Within PET-MAD-S 1.6 (machine-learned potential), ordered PbS0.75Se0.25 (space group R-3m) (remark: without LO-TO splitting) is found to have an ω_max(Γ) of 238 cm^-1.

Ag6AuPd (space group P4/mmm) ((001) plane strained biaxially by -2.4%) was studied in DFT-r2SCAN, where its near-Fermi-level density of states (DOS, window half-width ≈ 0.2 eV) equals 0.202 states/eV per atom, its E_strained − E_unstrained equals 6.812 meV per atom and its average of the two in-plane principal stresses (tension taken as positive) equals -2.961 GPa.